Calculated properties

r²SCAN gives cubic CdF2 (at 12 GPa) a m_h* (harmonic average over directions) of 2.869 m_e. GGA-PBEsol gives ordered In0.5Ga0.5N (P3m1, trigonal) ((0001)-plane biaxial strain: +2.4%, cell clamped out of plane) a strain energy per atom of 15.00 meV per atom and an average in-plane stress (σ_xx + σ_yy)/2 (tensile > 0) of 7.698 GPa. GGA-PBE predicts that ZnO (zinc oxide) (F-43m, cubic) (-4.5% uniaxial deformation along [111], cell otherwise fixed) has a theoretical smallest valence-to-conduction band gap at the same k-point of 0.746 eV. In experiments on unstrained ZnO (zinc blende, F-43m), the band gap is 3.27 eV. r²SCAN predicts that ZnCu intermetallic (P6_3/mmc, hexagonal) (remark: doubtful) has a mean magnitude of the group velocity on the Fermi surface of 10.18 10⁵ m/s.